Simulation summary

EAM (force field) run on orthorhombic TiTaMo₂ intermetallic [Cmcm] (remark: without LO-TO splitting) finished: highest phonon wavenumber at q = 0 (without LO–TO splitting) = 286 cm⁻¹
PET-OMat-S (machine-learned potential) run on monoclinic scandium zirconium phosphide Sc₅ZrP₆ [C2/m] (remark: without LO-TO splitting) finished: highest phonon wavenumber at q = 0 (without LO–TO splitting) = 344 cm⁻¹
PET-OMAD-S (machine-learned potential) run on orthorhombic YScIr intermetallic [Pnma] (remark: doubtful: it relaxed to a cell whose proportions differ from the given one's by over 8%; without LO-TO splitting) finished: highest phonon wavenumber at q = 0 (without LO–TO splitting) = 239 cm⁻¹
PBEsol run on HfCuGeSi [P4/nmm] (remark: without LO-TO splitting) finished: highest phonon wavenumber at q = 0 (without LO–TO splitting) = 353 cm⁻¹
PBEsol run on monoclinic BaPt₂GeBi [P2₁/m] (remark: without LO-TO splitting) finished: highest phonon wavenumber at q = 0 (without LO–TO splitting) = 215 cm⁻¹
PET-OMAD-S+D3(BJ) (machine-learned potential) run on Ga2Te5 [C2/m] (remark: without LO-TO splitting) finished: highest phonon wavenumber at q = 0 (without LO–TO splitting) = 241 cm⁻¹
PBEsol run on tetragonal barium copper arsenide BaCuAs [I4₁md] (remark: without LO-TO splitting) finished: highest phonon wavenumber at q = 0 (without LO–TO splitting) = 185 cm⁻¹
PET-MAD-S 1.6 (machine-learned potential) run on monoclinic titanium gallium fluoride TiGa₂F₈ [C2/m] (remark: without LO-TO splitting) finished: highest phonon wavenumber at q = 0 (without LO–TO splitting) = 615 cm⁻¹